Computed values

rev-vdW-DF2 gives solid Pd(C11H21N2)(allyl) (C11H21N2 has SMILES CC(=CC(C)=NC(C)C)[N-]C(C)C) (molecular crystal, space group P21/c, 4 formula units per primitive cell) a mean r(Pd–N) of 2.090 Å, a mean r(Pd–C) of 2.165 Å, a minimum intermolecular C–H distance of 2.69 Å, a shortest intermolecular H···H distance of 2.16 Å, a minimum intermolecular N–H distance of 2.73 Å and a minimum intermolecular Pd–C distance of 3.80 Å.